Calculated properties

Aurivillius-phase SrBi2Ta2O9 [Cmc21], Bi-site Mn / HSE06 / distance between Mn and its nearest neighbor O in the +4 charge state 1.53 Å / off-centre displacement of the Mn atom at charge +4 0.94 Å / distance between Mn and its nearest neighbor O in the +3 charge state 1.53 Å / off-centre displacement of the Mn atom at charge +3 0.89 Å / distance between Mn and its nearest neighbor O in the +1 charge state 1.80 Å / off-centre displacement of the Mn atom at charge +1 1.71 Å